transition-state theory on optB88-vdW//r²SCAN+rVV10 run on clean Cu(111), reaction AlEt3 → AlEt2* + Et* (AlEt3 = triethylaluminium) at a full inhibitor layer of aniline (bound by aniline → C6H6N* + ½ H2; 5.4 per nm²), less one molecule per cell,, surface cell area 1.48 nm², p = 10 Pa (remark: not checked against measurements; from a constrained structure, not a true saddle; the final products' energy is unknown; with estimated vibrations) finished: log10 of the net rate per site in s⁻¹ at 150 °C, ignoring competing reactions = -34.0, log10 of the net rate per site in s⁻¹ at 250 °C, ignoring competing reactions = -27.8, log10 of the net rate per site in s⁻¹ at 350 °C, ignoring competing reactions = -23.6
r²SCAN+rVV10 run on amorphous MoO3 with 4.1 OH per nm² (a model of molybdenum's native oxide), carrying the product of O-H* + Ru(acac)3 → O-Ru(acac)2* + Hacac, reaction Ru(acac)2* + H2 → RuH(acac)* + Hacac, surface cell area 1.46 nm² (remark: one patch of a glass that a learned potential made; the precursor's own reaction is doubtful) finished: transition-state Bader charge of the reacting Ru atom = 1.75 e
transition-state theory on rev-vdW-DF2//r²SCAN+rVV10 run on OH-terminated amorphous SiO2 (4.1 OH nm⁻²), reaction O-H* + TiI4 → O-TiI3* + HI at a full inhibitor layer of (dimethylamino)trimethylsilane (bound by SiMe3(NMe2) + H* → SiC3H9* + C2H7N; 2.8 per nm²), surface cell area 1.45 nm², p = 10 Pa (remark: not checked against measurements; one patch of a glass that a learned potential made; the slab has a lower form; with estimated vibrations) finished: Arrhenius activation energy of the reaction from the adsorbed state at 400 °C = 2.47 eV, decadic logarithm of the rate coefficient in s⁻¹ for reaction out of the adsorbed state at 400 °C = -6.8, common logarithm of the rate coefficient for the reverse process (per second) at 400 °C = 7.3, log10 of the probability of reaction per gas-surface collision at 400 °C = -22.1
transition-state theory on rev-vdW-DF2//r²SCAN+rVV10 run on clean W(110), methoxo(methyl)bis(methylcyclopentadienyl)hafnium adsorbed on a full inhibitor layer of aniline (bound by aniline → C6H6N* + ½ H2; 2.7 per nm²), surface cell area 1.48 nm² (remark: not checked against measurements; with estimated vibrations) finished: Arrhenius E_des for intact molecular desorption at 250 °C = 0.74 eV, log10 of the molecular desorption rate constant in s⁻¹ at 150 °C = 9.9, log10 of the molecular desorption rate constant in s⁻¹ at 250 °C = 11.6, log10 of the molecular desorption rate constant in s⁻¹ at 350 °C = 12.7
transition-state theory on r²SCAN+rVV10 run on bare Rh(111), MoO2Cl2 adsorbed on a full inhibitor layer of (dimethylamino)trimethylsilane (bound by SiMe3(NMe2) → SiC5H14N* + ½ H2; 2.0 per nm²), less one molecule per cell,, 0.99 nm² cell (remark: not checked against measurements; r2SCAN+rVV10's magnetism here may be an artefact; with estimated vibrations) finished: Arrhenius E_des for intact molecular desorption at 400 °C = 2.66 eV, log₁₀ of the Arrhenius prefactor for desorption of the intact molecule, in s⁻¹, at 400 °C = 17.1, log10 of the molecular desorption rate constant in s⁻¹ at 250 °C = -8.6, log10 of the molecular desorption rate constant in s⁻¹ at 400 °C = -2.8, log10 of the molecular desorption rate constant in s⁻¹ at 550 °C = 0.8
transition-state theory on rev-vdW-DF2//r²SCAN+rVV10 run on adsorbate-free amorphous HfO2, reaction Ru(tmm)(CO)3 → Ru(tmm)(CO)2* + CO (Ru(tmm)(CO)3 = tricarbonyl(trimethylenemethane)ruthenium), surface cell area 1.19 nm², p = 10 Pa (remark: this method missed its lab check on sticking probabilities; one patch of a glass that a learned potential made; the adsorbed molecule has a nearly broken bond) finished: Arrhenius activation energy of the reaction from the adsorbed state at 250 °C = 1.27 eV, decadic logarithm of the rate coefficient in s⁻¹ for reaction out of the adsorbed state at 250 °C = 1.4
transition-state theory on optB88-vdW//r²SCAN+rVV10 run on clean Ru(0001), tris(acetylacetonato)rhodium adsorbed on a full inhibitor layer of aniline (bound by aniline → C6H6N* + ½ H2; 1.9 per nm²), surface cell area 1.57 nm², p = 10 Pa (remark: not checked against measurements; with estimated vibrations) finished: log10(equilibrium coverage) of the molecularly adsorbed species at 250 °C, as a fraction of sites and with reactions neglected = -4.5
optB88-vdW//r²SCAN+rVV10 run on clean Pt(111), tetrakis(dimethylamido)hafnium adsorbed on a full inhibitor layer of acetic acid (bound by AcOH → C2H3O2* + ½ H2; 7.2 per nm²), surface cell area 1.67 nm² (remark: not checked against measurements) finished: energy of molecular adsorption, with negative values meaning bound = -0.73 eV
transition-state theory on HSE06-D3(BJ)//r²SCAN+rVV10 run on Cu2O(100), 5.6 bridging OH per nm², as native-oxide model for Cu, with O-MoOF3* from MoOF4 + O-H* → O-MoOF3* + HF, reaction MoOF3* + H2 → MoHF3(OH)*, surface cell area 1.43 nm², p = 10 Pa (remark: not checked against measurements; its electronic state is in doubt; the precursor's own reaction is doubtful; with estimated vibrations) finished: decadic logarithm of the rate coefficient in s⁻¹ for reaction out of the adsorbed state at 250 °C = -5.8
r²SCAN+rVV10 run on non-crystalline Si3N4 with 4.3 surface NH2 and 4.3 surface NH per square nanometer, reaction [C6H5O]* + MoCl5 → Cl* + [C6H5O]MoCl4 at a full inhibitor layer of phenol (bound by phenol → C6H5O* + H*; 1.7 per nm²), less one molecule per cell,, surface cell area 1.16 nm² (remark: not checked against measurements; from a constrained structure, not a true saddle; its edge-sharing tetrahedra may be unusually reactive; its electronic state is in doubt; one patch of a glass that a learned potential made; the slab has a lower form) finished: energy barrier with respect to the adsorbed state = 2.47 eV
r²SCAN+rVV10 run on TiN(111) with 1 ML of O in the next N positions and H on 1/3 of the O, holding the O-MoF5* left by O-H* + MoF6 → O-MoF5* + HF, reaction MoF5* + H2 → MoHF4* + HF, surface cell area 0.93 nm² (remark: not checked against measurements) finished: energy barrier with respect to the adsorbed state = 1.47 eV, energy of the transition state with respect to the separated reactants = 1.37 eV, reaction energy from the separated reactants to the adsorbed products = 0.98 eV, overall reaction energy, separated reactants to separated products = 1.11 eV, ΔE_des (gaseous product) = 0.14 eV
rev-vdW-DF2//r²SCAN+rVV10 run on amorphous WO3 slab with a surface OH density of 4.1 per nm², modeling the native oxide on tungsten, MoCl5 adsorbed on a full inhibitor layer of acetic acid (bound by AcOH + OH* → C2H3O2* + H2O; 3.4 per nm²), surface cell area 1.46 nm² (remark: not checked against measurements; one patch of a glass that a learned potential made) finished: energy of molecular adsorption, with negative values meaning bound = -0.97 eV
transition-state theory on rev-vdW-DF2//r²SCAN+rVV10 run on clean Co(0001), reaction [C4H9O3P]H* + MoO2Cl2 → [C4H9O3P]MoOCl2(OH)* at a full inhibitor layer of butylphosphonic acid (bound by BuPO3H2 → PC4H10O3* + ½ H2; 5.4 per nm²), less one molecule per cell,, surface cell area 1.47 nm², p = 10 Pa (remark: not checked against measurements; from a constrained structure, not a true saddle; the top may be a constrained point on the way into the layer; with estimated vibrations) finished: Arrhenius activation energy of the reaction from the adsorbed state at 400 °C = 0.98 eV, decadic logarithm of the rate coefficient in s⁻¹ for reaction out of the adsorbed state at 400 °C = 4.9, common logarithm of the rate coefficient for the reverse process (per second) at 400 °C = 3.8, log10 of the gross forward rate per site in s⁻¹ at 400 °C, not corrected for the reverse reaction = -3.5
r²SCAN+rVV10 run on (0001) surface of wurtzite CoO bearing 5.7 bridging OH groups per square nanometre, representing cobalt native oxide, tricarbonyl(trimethylenemethane)ruthenium adsorbed on a full inhibitor layer of 3-hexyne (bound by hexyne + H* → C6H11*; 2.8 per nm²), surface cell area 1.40 nm² (remark: not checked against measurements) finished: energy of molecular adsorption, with negative values meaning bound = -0.40 eV